Simulation summary

compound  symmetry  functional  V/N [Å³/atom]
ZnPtHfSc  F-43m  r2SCAN  18.0
PdSrSi2  Cmcm  r2SCAN  20.1
Zn6RhLa2  P-3m1  r2SCAN  19.2
CdAg2I2Br2  Pmn21  r²SCAN+rVV10  33.7